{"compound": "HCl-adsorbed a-HfO₂ (7.5 HCl/nm², initially bare surface)", "system": "lateral cell area of 1.20 nm²", "method": "r2SCAN+rVV10", "remark": "a rebuilt layer, which a real surface needn't reach; from a provisional projection; one patch of a glass that a learned potential made", "arithmetic mean of the Cl-Hf ICOHP over added Cl atoms bonded to 2 Hf [eV]": -3.09, "mean Cl-Hf bond order (ICOBI) for added Cl bonded to 2 Hf": 0.46}